Computed values

francium sodium bromide (Fr₂Na₃Br₅) in C2/m, (010) surface plane, 9.3 Å film
functional: PBEsol
E_vac − E_VBM: 5.77 eV